First-principles data

At the HSE06 level, VCr in C2/c shows a DOS within ~0.4 eV of E$_{F}$ of 0.552 states/eV per atom.
According to DD-r²SCANH, thallium(I) phosphate in P6$_{3}$, no. 173 has a theoretical E$_{gap}$ of 4.30 eV.
At the r²SCAN level, InAl$_{3}$P$_{3}$Sb in P3m1, no. 156 shows a lowest zone-center optical phonon frequency (negative if imaginary) of 51.24 cm-1.
At the LDA level, Y$_{4}$AsTe$_{3}$ in Cmmm, no. 65 shows a V/N of 26.4 Å³ per atom.
At the LDA (VWN) level, pyrite-type silicon diphosphide in Pa$\bar{3}$, no. 205 shows a DOS within ~0.4 eV of E$_{F}$ of 0.134 states/eV per atom.
At the PBEsol level, ilmenite-type zinc metastannate shows a lowest zone-center optical phonon frequency (negative if imaginary) of 113.2 cm-1.
At the DD-RSH-CAM level, Rb2PdAsP in P21/m (+2.4% biaxial strain in the (001) plane, other dimensions held) shows a theoretical smallest direct gap of 2.348 eV.
According to PBEsol, MgHgS2 in R-3m (remark: without LO-TO splitting) has a maximum zone-center phonon frequency (no LO-TO splitting) of 381 cm-1.
According to EV93, TlGaF6 in R-3 has a direction-averaged optical dielectric constant of 2.568, a directionally averaged long-wavelength refractive index of 1.603 and an optical anisotropy Δn (n$_{e}$ − n$_{o}$) of 0.025.
At the HSE06 level, CdHg$_{4}$Se$_{3}$Te$_{2}$ in Imm2, no. 44 (-0.8% (001) biaxial strain) shows a V/N of 31.5 Å³ per atom.
According to PET-OMAD-S (machine-learned potential), Mo$_{4}$Ir$_{3}$Rh in I4/mmm, no. 139 has a heat of formation of -0.27 eV per atom.
At the r²SCAN level, PdCuIn4 in I422 shows a V/N of 19.9 Å³ per atom.